Calculated properties

formula; symmetry; case; method; remark; result
gas-phase reaction HfCpCl3 + SiH(OSiH3)3 → HfHCpCl2 + SiCl(OSiH3)3; -; "second reactant: a molecular model of a hydride; surface modeled: silica"; ωB97X-D3(BJ); -; entropy of reaction at 298 K and 1 bar 6.7 J/(mol K)
Zn-doped InAlP2 (P-4m2, 6.25% of Al sites substituted, 6.8×10²⁰ cm⁻³); -; ordered alloy, periodic array of neutral dopants, at the undoped r2SCAN lattice, no spin-orbit coupling; r2SCAN meta-GGA; not checked against measurements; "v_doped/v_undoped (band velocity at the Fermi surface, supercell folding corrected) 0.97; spectral weight retained by the unfolded band at E_F 88 %; site-projected band weight on Zn (Fermi surface) 2.6 %; fraction of the band on the replaced host atom prior to doping, at the Fermi surface 0.3 %"
HfO2 (amorphous) contacted on both sides by TiN(001); -; "Hf atom (bonded to 2 N at 2.01 to 2.15 Å and 4 O at 2.08 to 2.25 Å; bonded to the added N; 2.2 Å into the amorphous HfO2 from the electrode's outer plane) at N on O's site (2.4 Å into the amorphous HfO2 from the electrode's outer plane) in a stack"; r2SCAN meta-GGA; "one small model of the interface; the stack has a lower, rebuilt form; includes a wider rearrangement of the stack"; "ground-state Bader charge of Hf 2.48 e; screening charge (electrons gained) on the core-hole atom in bands within roughly 1 eV of E_F 0.41"
the reaction RhCl(CO)2* + O* → RhCl(CO)* + CO2* on Rh(111) precovered with 9.9 O per nm²; -; 1.01 nm² cell; harmonic transition-state theory on RPBE//rev-vdW-DF2; "the layer rearranges into a higher form than its reference, and a lower one may exist; the search may have missed a lower arrangement of the layer; the barrier may be too low, as DFT didn't follow the whole path; DFT didn't follow the whole path; may be too fast, as any rise to the separated fragments isn't counted"; "log10 k_fwd (s⁻¹ per site, unit coverages) at 200 °C -1.8; log10 k_fwd (s⁻¹ per site, unit coverages) at 300 °C 0.8; log10 k_fwd (s⁻¹ per site, unit coverages) at 400 °C 2.6"
(10-14) MnCl2; -; reaction Mn* + 2 Cl* + HBr(g) → Mn vacancy + MnClBr(g) + HCl(g) at a top Mn atom (originally bonded to 5 Cl), 1.58 nm² cell; r²SCAN+rVV10; this method missed its lab check on which materials etch; overall reaction energy, normalized per atom removed 2.71 eV
β-Si3N4; P63/m; Al on Si's site next to Si on N's site, on the N site with 3 Si neighbours at a mean 1.73 Å, net spin 0 μB at charge +2 and 1 μB at charge +1; r²SCAN + one-dimensional multiphonon theory with HSE06 coupling; "it has rearranged away from the named sites; one charge is never the lowest (negative U); such values missed their lab check badly, and real capture can be far faster"; direct multiphonon hole capture cross-section at room temperature, charge state +1 1.7e-19 cm²
non-crystalline Ga-Zn oxide of metal composition Ga:Zn = 1:2; -; O atom (neighbours Ga at 1.87 Å (which has 4 O), Ga at 1.89 Å (4 O), Zn at 2.08 Å (4 O), Zn at 2.10 Å (4 O)), defect-free, quenched sample 7; HSE06 ΔSCF on r²SCAN geometries; "not checked against measurements; a learned potential made the glass"; O 1s BE shift vs. mean O BE of the defect-free film 0.94 eV
non-crystalline In-Ga oxide of metal composition In:Ga = 1:2; -; "Ga atom (bonded to 5 O; 3.04 Å from the defect) at interstitial H (charge -1; as H on metal; nearest metals Ga at 1.7 Å, In at 1.9 Å, Ga at 3.0 Å, Ga at 3.3 Å and In at 3.3 Å)"; r2SCAN meta-GGA; "not checked against measurements; a learned potential made the glass; usually not the lowest form at this charge; without the cell's charged background, about 0.2 eV higher per unit of positive charge; with the core hole its sign may differ"; "initial-state ΔBE(Ga 1s) vs. the Ga mean in the defect-free film 0.47 eV; ΔE_B(Ga 1s, initial state) with respect to the same site in the defect-free cell 0.12 eV"
HfO2 (hafnium oxide); Pca2_1; Si_Hf–Ta_Hf center, charge -2, spin 1/2, about C1 symmetry, nucleus: Ta with 7 O at 1.99 to 2.34 Å, part of the defect and with the most spin; HSE06 hybrid DFT; "transition-metal guests' couplings missed their lab check; much of the isotropic part may be the PAW potential's error; the PAW potential made test molecules' isotropic parts too large; the electron may be partly the host's own; the orbital term is left out, and may be large; the isotropic part lacks core polarization; in a test radical the isotropic part was over 25% off the all-electron value"; "¹⁸¹Ta principal hyperfine constant of smallest magnitude -384 MHz; A(¹⁸¹Ta) principal component (intermediate in magnitude) -431 MHz; tantalum-181 principal hyperfine parameter of greatest magnitude -634 MHz"
the reaction Si3H8* → SiH3SiHSiH3* + H* on Si-terminated Mo3Si(110) precovered with 17.0 O per nm²; -; 1.35 nm² cell; optB88-vdW//rev-vdW-DF2; "the same calculation in rev-vdW-DF2 missed its lab check on clean surfaces' barriers; the surface itself rearranges; the layer rearranges into a lower form than its reference; an adsorbed state may be short-lived; it may split as it lands; the layer has a lower arrangement that the search missed; the saddle has no imaginary mode on a rigid slab; counts from the reactant's rearranged layer; the top may be too high, as its layer is in a higher form than the reactant's; the search may have missed a lower arrangement of the layer; may include a further rebuilding of the surface"; activation barrier relative to the adsorbed reactant 1.48 eV
interstitial H near the interface of amorphous HfO2 on amorphous In2O3; -; 4.9 Å into the amorphous In2O3 from interface 1, bonded to 1 O at charge +1, bonded to 1 In at charge -1, Fermi level at the VBM of amorphous In2O3, against H2 molecules; r2SCAN meta-GGA; "one site in one model; not checked against measurements"; "formation energy, charge state +1 -2.76 eV; formation energy, charge state -1 3.33 eV"
wurtzite ZnO; -; Ag_Zn–Mg_Zn center, charge 0, spin 1/2, about C1 symmetry, nucleus: O with 3 Zn at 1.94 to 1.99 Å and 1 Ag at 2.08 Å, 2.08 Å from the atom with the most spin; HSE06 hybrid DFT; -; "¹⁷O isotropic hyperfine coupling constant -25.0 MHz; anisotropic ¹⁷O hyperfine coupling constant b (A∥ = a + 2b) -27.3 MHz; oxygen-17 quadrupole coupling constant (QCC) -2.23 MHz; nuclear quadrupole coupling asymmetry η 0.25; spin-up minus spin-down electron count in the atom's Voronoi cell 0.162 electrons; N_s↑ − N_s↓ in the atom's PAW sphere 0.004 electrons"
cubic In2O3; -; Au_In, charge +1, spin 1/2, on the In site with 6 O at a mean 2.18 Å, about Ci symmetry, nucleus: In with 6 O at 2.12 to 2.28 Å, 3.38 Å from the atom with the most spin, mean of 2 alike; r²SCAN on HSE06 geometries; "this charge is never the stable one; the isotropic part lacks core polarization"; "A_iso(¹¹⁵In) -54.6 MHz; ¹¹⁵In dipolar hyperfine coupling T (A∥ = A_iso + 2T) -0.89 MHz"
amorphous In-Ga-Zn-O (In:Ga:Zn = 3:1:1); -; "O atom (bonded to 2 In, 1 Ga and 1 Zn; 3.65 Å from the defect) at interstitial H (charge +1; as a hydroxyl; nearest metals In at 2.6 Å, In at 2.6 Å, In at 2.6 Å, Ga at 2.7 Å and In at 2.8 Å)"; LAK on r²SCAN geometries; "such values missed their lab check; a learned potential made the glass; includes a lasting rearrangement of the glass"; ¹⁷O QCC (C_Q) 2.15 MHz
indium interstitial in amorphous Zr2Al2O7; -; charge +2, Fermi level at mid-gap, mean over cells' lowest sites; r²SCAN+rVV10 on r²SCAN geometries; "not checked against measurements; a learned potential made the glass"; "E_sol (ref. bulk In) 1.04 eV; solution energy relative to a free indium atom -1.61 eV"
MoSi2 (molybdenum silicide); -; step along [1-10] on the (110) surface, C11b structure, unreconstructed, one layer high, from the vicinal (3 3 -2) surface with terraces 11.7 Å wide, second lowest-energy edge termination in PBEsol at midway chemical potentials, whose least coordinated atom is Si with 5 neighbours, stoichiometric; RPBE on rescaled PBEsol geometries; the same calculation in r2SCAN+rVV10 missed its lab check; "ledge formation energy per edge repeat unit 552 meV; step line energy 120.9 meV/Å"